Computed values

Task: estimate the HSE06 hybrid DFT result for triclinic Pt2CoNiGa2 in P-1, triclinic (remark: doubtful: it includes the strain energy of another functional's geometry).
Answer: mixing energy relative to PtNiGa and PtCoGa in the C2/m structure -26.38 meV/atom